1L-MoS₂, one impact of a neutral 25 eV Kr atom, incidence along the surface normal, lateral distance 1.44 Å to one S at the top and 1.89 Å to another S at the top, slab temperature 0 K by r2SCAN molecular dynamics (remark: one trajectory, not a mean) -> E_kin of the remaining atoms at the final time step (404 fs) 5.33 eV, potential energy change at the end of the simulation (404 fs) 8.72 eV, energy dissipated by the damping representing the surrounding solid by the end of the 404 fs run 2.55 eV
free sheet of graphene, one impact of a neutral 50 eV Ar atom, incidence along the surface normal, lateral distance 0.76 Å to one C at the top and 0.86 Å to another C at the top, slab temperature 0 K by r2SCAN molecular dynamics (remark: one trajectory, not a mean) -> E_kin of the remaining atoms at the final time step (269 fs) 12.29 eV, potential energy change at the end of the simulation (269 fs) 22.08 eV, energy dissipated by the damping representing the surrounding solid by the end of the 269 fs run 6.83 eV